Calculated properties

Calculations on Ti impurity in the Σ17 (410)/[001] symmetrical tilt grain boundary of fcc Cu (most open Cu substitutional site, solute coverage 1/0.79 nm⁻²) with DFT-r2SCAN (remark: this method missed its lab check) yield a solute binding energy relative to a substitutional site in bulk Cu, negative if bound of -0.84 eV.